Simulation summary

With DFT-r2SCAN, we obtain for CuAu-ordered GaAlN2 (space group P-4m2, no. 115) a magnitude of the Al quadrupole coupling constant of 1.58 MHz, a highest nuclear quadrupole resonance frequency of aluminum of 0.474 MHz, a principal component of the electric field gradient at the nitrogen site of -1.81 ×10²¹ V/m², an asymmetry parameter η of the N EFG tensor of 0.80, a magnitude of the N quadrupole coupling constant of 0.893 MHz and a highest nuclear quadrupole resonance frequency of nitrogen of 0.849 MHz.
Calculations on Hf4CoGa intermetallic (space group I422, no. 97) with DFT-r2SCAN yield a magnitude of the Co quadrupole coupling constant of 22.9 MHz, a highest nuclear quadrupole resonance frequency of cobalt of 4.90 MHz, a principal component of the electric field gradient at the gallium site of 5.10 ×10²¹ V/m², an asymmetry parameter η of the Ga EFG tensor of 0.00, a magnitude of the Ga quadrupole coupling constant of 21.1 MHz and a highest nuclear quadrupole resonance frequency of gallium of 10.5 MHz.
With r2SCAN+rVV10, we obtain for TiTaSe4 (titanium tantalum selenide) (space group P2/m, no. 10) a magnitude of the Ta quadrupole coupling constant of 1169 MHz and a highest nuclear quadrupole resonance frequency of tantalum of 249 MHz.
With DFT-r2SCAN, we obtain for BaIn11Ga intermetallic (space group C2/m, no. 12) a magnitude of the Ga quadrupole coupling constant of 13.0 MHz and a highest nuclear quadrupole resonance frequency of gallium of 6.50 MHz.
With r2SCAN+rVV10, we obtain for Ho5NiSb2 (space group Pnma) a magnitude of the Sb quadrupole coupling constant of 73.2 MHz and a highest nuclear quadrupole resonance frequency of antimony of 20.2 MHz.
With DFT-r2SCAN, we obtain for BaCrTeO6 (space group C2) a magnitude of the Cr quadrupole coupling constant of 28.2 MHz, a highest nuclear quadrupole resonance frequency of chromium of 14.1 MHz, a principal component of the electric field gradient at the tellurium site of 10.1 ×10²¹ V/m² and an asymmetry parameter η of the Te EFG tensor of 0.10.
Calculations on CaGe2Br6 (space group C2/m, no. 12) with r2SCAN+rVV10 yield a magnitude of the Ge quadrupole coupling constant of 3.38 MHz and a highest nuclear quadrupole resonance frequency of germanium of 0.561 MHz.
With DFT-r2SCAN, we obtain for Nb3Pd2Cu (space group P4/mmm) a magnitude of the Cu quadrupole coupling constant of 14.1 MHz and a highest nuclear quadrupole resonance frequency of copper of 7.06 MHz.